Q: What does transition-state theory on rev-vdW-DF2//r2SCAN+rVV10 give for HfCl4 adsorbed on a full inhibitor layer of CF3COOH (bound by CF3COOH + NH2* → C2O2F3* + NH3; 3.4 per nm²) on a-Si₃N₄ with 4.3 NH₂/nm² and 4.3 NH/nm² (supercell area 1.16 nm², p_gas = 10 Pa) (remark: not checked against measurements; one patch of a glass that a learned potential made; the slab has a lower form; with estimated vibrations)?
A: The log10 of the equilibrium fractional coverage by the intact molecule at 250 °C, ignoring reactions is -8.2.

Q: What does RPBE on rescaled rev-vdW-DF2 geometries give for Cl substituting for one Ru atom 2.3 Å beneath the stepped Ru(101̄5) surface (remark: the same calculation in rev-vdW-DF2 missed its lab check on pure metals; metastable, as the impurity lies over 1 eV lower away from the site)?
A: The substitutional formation energy E_f (μ_Cl from gaseous HCl minus 1/2 H₂, μ_Ru from bulk solid Ru) is 4.66 eV and the segregation energy relative to the equivalent site 3.9 Å below the surface (negative if this site is favored) is -0.09 eV.

Q: What does r2SCAN+rVV10 give for the etch step (*O)SiF3 + HF(g) → *OH + SiF4(g) (HF breaking the last Si-O back bond; once the site has reacted with 2 HF) on amorphous SiO₂ with a surface concentration of 1.4 free –OH sites/nm² (four-coordinate Si site, Si-F = 1.56/1.57/1.58 Å and Si-O = 1.59 Å in the initial state, 1.59 Å bond dissociates, 1.45 nm² periodic cell) (remark: this method missed its lab check on barriers; one patch of a glass that a learned potential made; one site of one small amorphous model; the surface is metastable, as it has a lower form)?
A: The E_act (adsorbed reactants → TS) is 1.13 eV, the transition-state energy minus the sum of the isolated reactant energies is 0.54 eV, the reverse barrier height measured from the adsorbed product state is 0.85 eV and the max(E_later − E_earlier) over all pairs of states on the reaction pathway, desorption included is 1.13 eV.

Q: What does HSE06 on r2SCAN+rVV10 geometries give for Sc-substituted polar orthorhombic Hf₀.₅Zr₀.₅O₂ with Sc on 6.25% of cation sites, having compensating vacancies on 1.56% and uncompensated vacancies on 3.12% of its O sites (zero external stress, single Hf₁₅Zr₁₅Sc₂O₆₁ SQS cell, concerted ferroelectric switching via tetragonal geometry)?
A: The calculated band-gap energy (at the transition state) is 2.06 eV.

Task: estimate the RPBE//r2SCAN+rVV10 result for the reaction O-H* + In(acac)3 → O-In(acac)2* + Hacac (first ligand exchange) on hydroxylated bixbyite In2O3(111), with 3.4 bridging OH per nm² (1.78 nm² cell) (remark: r2SCAN+rVV10 missed its lab check on barriers; crowded by its periodic images).
Answer: barrier height referenced to the adsorbed state 0.46 eV, ΔE‡ measured from the infinitely separated reactants 1.75 eV and activation energy of the reverse reaction starting from the adsorbed products 0.36 eV

Task: estimate the HSE06 on r2SCAN+rVV10 geometries result for zinc blende GaN with Er on 8.33% of the cation sites (stress-free, one quasi-random Ga44Er4N48 cell) (remark: this method missed its lab check; 4f levels left out).
Answer: calculated band-gap energy (counting any defect levels) 3.09 eV

Task: estimate the RPBE//rev-vdW-DF2 result for the elementary step NHN* → N₂* + H* at the Hf/N-terminated (100) surface of HfN (remark: the program warned about an electronic state).
Answer: activation barrier relative to the adsorbed reactant 0.93 eV

Task: estimate the r2SCAN+rVV10 result for the reaction Si-O + NH3 → Si-NH2 + H-O of one molecule with one Si-O bond in amorphous Al2SiO5 (at one 1.57 Å bond picked as typical, with the attacked Si bonded to 4 O, and the leaving O to 1 Si and 1 Al at an angle of 162° to the bond) (remark: barely checked against measurements; a learned potential made the glass; other bonds change too; probably about 0.2 eV too low, to judge by coupled cluster on molecules; the search is unsure in glasses with a metal; the attacked bond doesn't fully break).
Answer: transition-state energy relative to the gas-phase molecule and pristine glass 2.01 eV

Task: estimate the RPBE//r2SCAN+rVV10 result for the reaction HBr(g) → Br(surface) + 1/2 H2(g) on initially bare Al(110), after adsorbing 6.7 Br per nm² (0.90 nm² cell) (remark: r2SCAN+rVV10 missed its lab check).
Answer: avg. reaction energy, zero to current coverage -1.15 eV

Task: estimate the HSE06 (partly with r2SCAN force constants) + T-matrix and Boltzmann transport result for a Hf substitutional on Ga in zinc indium gallium oxide (ZnInGaO₄) (R3m, No. 160) (ordered host, defect charge +1, defect density 1E20/cm³, carrier scattering of phonons omitted, direction-averaged) (remark: the same calculation in r2SCAN missed its lab check on dopants that give free carriers; the defect's scattering is probably a little low; the real, disordered material conducts heat much less well).
Answer: LTC at room temperature with the defect modelled solely by changes in interatomic force constants 24.6 W/mK

Task: estimate the r2SCAN + spin-orbit coupling + Boltzmann transport with a constant mean free path result for Rh3Se8 (R-3) (r2SCAN structure) (remark: the same calculation in r2SCAN missed its lab check; so anisotropic that a polycrystal's value can lie far from the mean).
Answer: apparent charge-carrier density from the modulus of the mean Hall constant at 295 K 0.391 ×10²² cm⁻³ and Hall mobility per nanometre of carrier mean free path (T = 295 K) 4.37 cm²/(V s)

Q: What does scalar-relativistic Hartree-Fock give for an isolated pair of neutral Se and Pd atoms (lowest electronic state found, head-on collision, by centre-of-mass energy) (remark: not checked against measurements)?
A: The closest-approach distance at 1 eV is 1.911 Å, the closest-approach distance at 3 eV is 1.796 Å, the closest-approach distance at 10 eV is 1.595 Å, the closest-approach distance at 30 eV is 1.374 Å, the closest-approach distance at 100 eV is 1.119 Å and the closest-approach distance at 300 eV is 0.891 Å.

Task: estimate the r2SCAN-D4//ωB97X-D3(BJ) result for gaseous c-C3H6 (name: cyclopropane) (remark: this method's mean absolute error is over its lab check's limit).
Answer: first vertical ionization energy 10.67 eV

Task: estimate the ωB97X-D3(BJ) result for the reactant complex of the gas-phase abstraction Pt(CH3)2(CO)2 + H → Pt(CH2)(CH3)(CO)2 + H2 (doublet).
Answer: S_rel (298 K, 1 bar, separated reactants as zero) -50.4 J/(mol K), Hirshfeld fragment charge (first reactant) -0.01 e and net spin population (α − β) on the first reactant moiety 0.01

Task: estimate the rev-vdW-DF2 result for SiH₂I adsorbed on the Mo(321) surface (remark: some starts fell apart, so it may be short-lived).
Answer: minimum bond length from adsorbed-species silicon to surface molybdenum 2.50 Å, minimum bond length from adsorbed-species hydrogen to surface molybdenum 1.86 Å, longest intra-adsorbate Si-H bond length 1.71 Å and intra-adsorbate Si–I bond length 2.49 Å

Task: estimate the RPBE//rev-vdW-DF2 result for CH₃C(O)CHO(ads) → CH₃C(CH)O(ads) + O(ads) on the Cu(111) surface (remark: not checked against measurements).
Answer: energy of reaction with all species adsorbed separately 0.25 eV

Task: estimate the LDA result for perovskite SrTiO3 with 1 Mg for Ti and 2 La for Sr in 4 formula units (lowest arrangement found, stress-free, space group P1, pseudocubic axes a ≤ b ≤ c, single domain at 0 K and fixed strain) (remark: the same calculation in r2SCAN+rVV10 missed its lab check; the cell is polar, so this may be a frozen ferroelectric's response; omits the quantum motion that keeps real SrTiO3 non-polar).
Answer: average static dielectric constant 73.7, static relative permittivity along the a axis 53.3, static relative permittivity along the b axis 71.4 and c-axis static dielectric constant 96.4

Q: What does r²SCAN give for Σ3 (112)[11̄0] symmetric tilt grain boundary of CsCl-structured NiAl with substitutional Mg on Al sites (number of solute atoms per unit GB area = 4.98 nm⁻²)?
A: The shortest magnesium-nickel distance is 2.46 Å, the shortest magnesium-aluminum distance is 2.64 Å, the Bader charge of the Mg solute is 1.59 e and the segregation-induced normal expansion of the grain boundary, relative to the undecorated boundary is 0.08 Å.

Q: What does scalar-relativistic PBE0 give for an isolated pair of neutral Ne and Mg atoms (lowest electronic state found, head-on collision, by centre-of-mass energy) (remark: not checked against measurements)?
A: The closest-approach distance at 1000 eV is 0.3264 Å and the closest-approach distance at 3000 eV is 0.1945 Å.

Task: estimate the r²SCAN result for a regular C-C bond with added F near the interface of SiO2 on the polar faces of 4H-SiC (model 4) (1.1 Å into the 4H-SiC from interface 1, the Si face, (0001), of 4H-SiC against SiO2) (remark: one site in one model; shallow levels aren't counted; the passivant doesn't stay bonded at the defect; the defect moves or rebonds away from this site).
Answer: stable charge state at the VBM of 4H-SiC 1 e and stable defect charge in the n-type limit (E_F = E_CBM) of 4H-SiC -1 e

Q: What does RPBE//r2SCAN+rVV10 give for the reaction Zr(OCH3)3* + F* + Si(CH3)3(OCH3)(g) → Zr(OCH3)4* + SiF(CH3)3(g) at a top Zr atom (originally bonded to already come out onto the surface, 6.4 Å from its site, and has 6 F) on fluorinated (1̄11) surface of monoclinic ZrO₂ with 18.0 F atoms per nm² (reconstructed surface, 1.33 nm² cell) (remark: not checked against measurements; includes a rearrangement of the surface; the surface has many rebuilt forms, and lower ones may exist; the surface is metastable, as it has a lower form)?
A: The ligand uptake energy (negative = exothermic) is -1.37 eV.

Task: estimate the r2SCAN+rVV10 result for vacancy-compensated Ni-doped ZrO₂ (monoclinic, P21/c) with 3.12% Ni on cation sites and 1.56% vacancies on O sites (σ = 0, single SQS configuration, Zr₃₁NiO₆₃).
Answer: effective coordination number of Ni 4.9, average bond distance of Ni to its bonded neighbors 2.057 Å, effective coordination number of Zr 6.6, average bond distance of Zr to its bonded neighbors 2.138 Å, effective coordination number of O 3.4 and average bond distance of O to its bonded neighbors 2.138 Å

Task: estimate the LDA on r2SCAN+rVV10 geometries result for bulk tetragonal (P42/nmc) ZrO2 (clamped to the polar phase's lattice in its (100) plane, pseudocubic indices, fourfold axis in the plane along the polar phase's long axis) (remark: not checked against measurements).
Answer: calculated band-gap energy 4.02 eV

Q: What does r2SCAN-D4/SMD//B3LYP-D4 give for the aqueous HF + H₃O⁺ etch step on SiN_x (cage cluster Si₄(NH)₆, Si-N bond broken at corner SiF-NH, other corners H-passivated) (3 additional explicit water molecules, 1 M preassociated etchant, alternative associative pathway, not the lowest path found) (remark: this method missed its lab check; ωB97M-V's Si-N barriers are far below those from measured etch rates)?
A: The Δ‡G at 25 °C (greatest increase from the reactants or any preceding local minimum) is 23.3 kJ mol⁻¹.